crystal, space group, case, functional, remark, result
triclinic BiTeSe4, No. 2, "nanosheet, 1L", HSE06+D3(BJ), -, D(E) averaged from about 0.2 eV below to about 0.2 eV above E_F 0.473 states/eV per atom
tetragonal LaTiIr2Ga, No. 119, "(100) surface plane, 8.1 Å thin film", r2SCAN, -, D(E) averaged from about 0.2 eV below to about 0.2 eV above E_F 0.862 states/eV per atom
monoclinic Y2Ta2C3, No. 12, -, r2SCAN+D3(BJ), -, D(E) averaged from about 0.2 eV below to about 0.2 eV above E_F 0.408 states/eV per atom
trigonal Ta4Nb5, No. 164, "(10-10) surface plane, 12.0 Å thin film", r2SCAN+SOC, -, D(E) averaged from about 0.2 eV below to about 0.2 eV above E_F 1.271 states/eV per atom
hexagonal Mg3RhCu2In3, No. 189, "(10-10) surface plane, 19.7 Å thin film", SOGGA, -, D(E) averaged from about 0.2 eV below to about 0.2 eV above E_F 0.370 states/eV per atom
Pt4AuCu, P4/mmm, "(110) surface, 7.8 Å film", r2SCAN+SOC, -, D(E) averaged from about 0.2 eV below to about 0.2 eV above E_F 0.999 states/eV per atom
tetragonal MgVGe, No. 129, "(100) surface plane, 9.5 Å thin film", r2SCAN, -, D(E) averaged from about 0.2 eV below to about 0.2 eV above E_F 0.628 states/eV per atom
tetragonal MnCu3Al4, No. 123, "(110) surface plane, 4.1 Å thin film", HISS, -, D(E) averaged from about 0.2 eV below to about 0.2 eV above E_F 0.221 states/eV per atom; highest spin magnetic moment among all atomic sites 4.420 μ_B
Sr2Pt3Zn6, P-62m, "(10-10) surface, 13.3 Å film", r2SCAN, -, D(E) averaged from about 0.2 eV below to about 0.2 eV above E_F 0.399 states/eV per atom
tetragonal Ca2MgAu, No. 123, "(110) surface plane, 7.6 Å thin film", HSE06, doubtful, D(E) averaged from about 0.2 eV below to about 0.2 eV above E_F 0.729 states/eV per atom
tetragonal Y2SiSe, No. 141, "(110) surface plane, 8.1 Å thin film", HSE06, doubtful, D(E) averaged from about 0.2 eV below to about 0.2 eV above E_F 0.177 states/eV per atom
tetragonal BaCuCrAs2, No. 119, -, PBEsol, -, D(E) averaged from about 0.2 eV below to about 0.2 eV above E_F 0.482 states/eV per atom; spin polarisation of the electronic states near the Fermi level 85.98 %; Voigt–Reuss–Hill shear modulus 31.32 GPa; polycrystalline Young's modulus (Hill) 80.56 GPa; elastic tensor component C11 114.5 GPa; elastic tensor component C12 27.62 GPa
hexagonal Zr4GaPN2, No. 187, -, PBEsol, -, D(E) averaged from about 0.2 eV below to about 0.2 eV above E_F 0.291 states/eV per atom; Voigt–Reuss–Hill shear modulus 106.5 GPa; polycrystalline Young's modulus (Hill) 264.2 GPa; elastic tensor component C11 290.5 GPa; elastic tensor component C12 101.7 GPa; elastic tensor component C13 112.3 GPa
tetragonal TaNb2Ge2, No. 127, "(100) surface plane, 6.8 Å thin film", HSEsol, -, D(E) averaged from about 0.2 eV below to about 0.2 eV above E_F 0.639 states/eV per atom
orthorhombic SnSi3C, No. 44, "(010) surface plane, 5.6 Å thin film", HSE06, -, D(E) averaged from about 0.2 eV below to about 0.2 eV above E_F 0.250 states/eV per atom
Ta3Nb8, C2/m, "(001) surface, 12.4 Å film", rev-vdW-DF2, -, D(E) averaged from about 0.2 eV below to about 0.2 eV above E_F 1.301 states/eV per atom
PdAuSb2, P-3m1, "(10-10) surface, 11.1 Å film", HSE06, doubtful, D(E) averaged from about 0.2 eV below to about 0.2 eV above E_F 0.365 states/eV per atom
LaNi9In2, P4/mbm, "(100) surface, 12.3 Å film", r2SCAN+rVV10, -, D(E) averaged from about 0.2 eV below to about 0.2 eV above E_F 0.919 states/eV per atom; spin polarisation of the electronic states near the Fermi level -50.25 %; highest spin magnetic moment among all atomic sites 0.648 μ_B
tetragonal Ba3Ca4, No. 139, "(101) surface plane, 9.2 Å thin film", BEEF-vdW, -, D(E) averaged from about 0.2 eV below to about 0.2 eV above E_F 1.542 states/eV per atom
VCr4Al, -, "(101) film, about 8 Å thick, with W for the outermost Cr", PBEsol, -, D(E) averaged from about 0.2 eV below to about 0.2 eV above E_F 0.864 states/eV per atom
orthorhombic Mg3Au2In, No. 26, "(110) surface plane, 7.9 Å thin film", r2SCAN, doubtful, D(E) averaged from about 0.2 eV below to about 0.2 eV above E_F 0.348 states/eV per atom
tetragonal Ag5Cu3, No. 107, -, WC, -, D(E) averaged from about 0.2 eV below to about 0.2 eV above E_F 0.252 states/eV per atom
tetragonal TiAu4, No. 87, "(100) surface plane, 9.7 Å thin film", HSE06, -, D(E) averaged from about 0.2 eV below to about 0.2 eV above E_F 0.504 states/eV per atom
trigonal NbW4Mo, No. 156, -, HSE06, -, D(E) averaged from about 0.2 eV below to about 0.2 eV above E_F 0.290 states/eV per atom